Simulation summary

| Compound | Symmetry | Case | measured | Method | Remark | Bulk elastic modulus [GPa] |
|---|---|---|---|---|---|---|
| HfSi4C5 | I-4 | - | - | SevenNet-l3i5 (machine-learned potential) | - | 192 |
| Na2SrCdSb2 | Pmc2_1 | - | - | DFT (r2SCAN) | - | 32 |
| 4H-Ge | - | - | Ge (Fd-3m): bulk modulus 76 GPa (isotropic aggregate from single-crystal data) | GFN1-xTB (tight binding) | - | 70 |
| Ti4Nb2CN5 | P-3m1 | - | - | MACE-MPA-0 (machine-learned potential) | - | 285 |
| TaHfC2 | P6_3mc | - | - | PET-MAD-S 1.6 (machine-learned potential) | doubtful: it relaxed to a cell whose proportions differ from the given one's by over 8% | 189 |
| Cs2InCuO2 | C2/m | constrained to the Cs2AgCuO2 lattice | - | MACE-MPA-0 (machine-learned potential) | - | 22 |
| Mn3Ni3SbP2 | P-6 | - | - | SevenNet-l3i5 (machine-learned potential) | - | 150 |
| Ti2Pt2GeSi | P-4m2 | - | - | PET-OMat-S (machine-learned potential) | - | 157 |
| cubic SrSnO3 | - | - | - | DFT (LDA) | - | 174 |
| Cs2Ge2Cl3Br3 | Cm | - | - | DFT-PBEsol | - | 16 |
| TiSiC2 | P3m1 | - | - | SevenNet-0 (machine-learned potential) | - | 220 |
| Zn4S3Te | Cm | - | - | DFT-PBE | - | 59 |
| YSc2Al2Sb5 | R3m | - | - | MACE-MPA-0 (machine-learned potential) | - | 56 |
| Pb6SeTe5 | P2/m | - | - | PET-MAD-S 1.6 (machine-learned potential) | - | 40 |
| MgAl3B8 | C2/m | - | - | PET-OMat-S (machine-learned potential) | - | 183 |
| wurtzite AlSb | - | - | AlSb (F-43m): bulk modulus 59.2 GPa | DFT (LDA) | - | 57 |
| Mg6Se5Te | P3m1 | - | - | SevenNet-0 (machine-learned potential) | - | 43 |
| δ-TaN | Fm-3m | - | TaN (phase not stated): bulk modulus 288 GPa | DFT-PBEsol | - | 360 |
| Li7Sn2 | Cmmm | - | - | PET-OMAD-S (machine-learned potential) | - | 28 |
| fluorite TiO2 | Fm-3m | - | TiO2 (rutile, P42/mnm): bulk modulus 216 GPa | DFT-PBE | - | 252 |
| CuAlTe2 | P3m1 | - | - | DFT-PBEsol | - | 55 |
| In2BPAs2 | I-4m2 | - | - | PET-OMat-S+D3(BJ) (machine-learned potential) | - | 73 |
| Sc2InAl2N5 | R-3m | - | - | MACE-MPA-0 (machine-learned potential) | - | 210 |
| CuPt-type InGaAs2 | - | - | - | DFT-PBEsol | - | 60 |
| KCuO | I4/mmm | - | - | PET-OMAD-S (machine-learned potential) | - | 35 |
| Ag | Fm-3m | - | bulk modulus 103.6 GPa (fcc, 298 K) | DFT (r2SCAN) | - | 105 |
| LiAlTe2 | R-3m | - | - | optB88-vdW | - | 37 |
| MnFeCo3Ni3 | R-3m | - | - | MACE-MPA-0 (machine-learned potential) | - | 186 |
| B5P3As2 | R3m | - | - | MACE-MPA-0 (machine-learned potential) | - | 168 |
| Pd2AuAg | Pmm2 | - | - | EAM (force field) | - | 163 |
| PtNi3Ge2Si2 | Pm | - | - | PET-OMat-S (machine-learned potential) | - | 144 |
| NaAg4Cl5 | C2/m | - | - | PET-MAD-S 1.6 (machine-learned potential) | - | 42 |